| compound | system | functional | remark | energy relative to AbBcA BcCaB stacking [meV per unit cell] | vertical distance between the nearest atomic planes of adjacent layers [Å] | potential step (top vacuum minus bottom vacuum) [mV] |
|---|---|---|---|---|---|---|
| bilayer of α-In2Se3 (fourfold side down) with its upper layer shifted 7/12 of the cell's long diagonal from AbBcA AbBcA stacking | sites lettered from the bottom, anions in capitals, AbBcA BcCaB is at 1/3 | r2SCAN+rVV10 | not checked against measurements; rough, as the gap is nearly or fully closed; a layer's own planes slip at some shifts, so it may keep its form only by symmetry | 12.32 | 3.188 | -2493.4 |